| formula | space group | case | theory | result |
|---|---|---|---|---|
| MgZrSe₂ | P6₃/mmc | - | DFT (r2SCAN) | lattice constant a 3.738 Å; lattice constant c 13.40 Å; density 5.602 g/cm³; mean distance to the nearest neighbour 2.713 Å; shortest distance between two atoms 2.693 Å |
| B1 InSe | - | vanadium replacing In, 25% V | DFT (r2SCAN) | lattice constant a 5.751 Å; mean distance from the doped site to its 6 nearest neighbours 2.876 Å; change in volume per atom -5.520 % |
| CaY2In9 | P4/mmm | Mg substituting for In (site 1 of 4), 1 in 18 | DFT (r2SCAN) | lattice constant a 4.633 Å; lattice constant c 13.81 Å; mean distance from the doped site to its 12 nearest neighbours 3.249 Å; change in volume per atom -0.519 % |
| Ca₂Ni₁₂P₇ | P6̄ | Mg_Ca defect (15-fold site), 1 in 4 | DFT (r2SCAN) | lattice constant a 8.999 Å; lattice constant c 3.626 Å; mean distance from the doped site to its 15 nearest neighbours 2.890 Å; change in volume per atom -0.880 % |